First-principles data

Crystal, Case, Theory, Remark, Ca 2p core-level binding energy shift relative to substitutional Ca on the Ga site in charge state -1 [eV]
wurtzite gallium(III) nitride, "Ca_Ga–Ga_i complex, charge 0, atom: Ca with 4 N at 2.21 to 2.26 Å, part of the defect", HSE06 ΔSCF on r2SCAN geometries, "such values missed their lab check, which had only other elements", 0.73